Computed values

At the DFT-PBEsol level, MoCrAl2B2 in Amm2, No. 38 shows a ΔE_f of -0.42 eV/atom. At the r²SCAN+U level, InV3O9 in C2/c, No. 15 shows a ΔE_f of -2.25 eV/atom.